First-principles data

r²SCAN+rVV10 gives a single Ir adatom on free-standing monolayer h-BN containing a B monovacancy with its 3 edge atoms substituted by O (where it lands) (remark: this method missed its lab check) a distance from the sheet's mid-plane of 0.74 Å.
HSE06-D3(BJ)//r²SCAN+rVV10 with a CCSD(T) cluster correction gives the reaction O-H* + AlHMe2 → O-AlMe2* + H2 (first ligand exchange) on hydroxylated α-cristobalite SiO₂(101) (single silanols, 4.9 OH/nm²) (1.63 nm² cell) (remark: r2SCAN+rVV10 missed its lab check on barriers) an activation barrier (from the adsorbed state) of 0.76 eV, a transition-state energy (relative to the separated reactants) of -0.58 eV and a reverse barrier (from the adsorbed products) of 1.69 eV.
PBEsol predicts that polar o-Hf₀.₅Zr₀.₅O₂ with 6.25% of the cations replaced by Ba and 3.12% of the O sites left vacant as compensation ((111) film at +2% biaxial strain, one quasi-random Hf15Zr15Ba2O62 cell, single domain, axis 1 the long one and 3 along the polarization as counted from fluorite) (remark: not checked against measurements; the polar phase is strongly distorted; functionals disagree widely) has a piezoelectric constant d33,f of a clamped film (along its normal) of 0.20 pm/V.
HSE06 on r²SCAN geometries gives an O atom (bonded to 2 In, 1 Ga and 1 Zn at 1.89 to 2.18 Å) in a-InGaZnO₄ obtained at a quenching rate of 270 K ps⁻¹ (defect-free, quenched sample 2) (remark: such values missed their lab check; a learned potential made the glass) a quadrupole coupling C_Q of ¹⁷O of 2.52 MHz.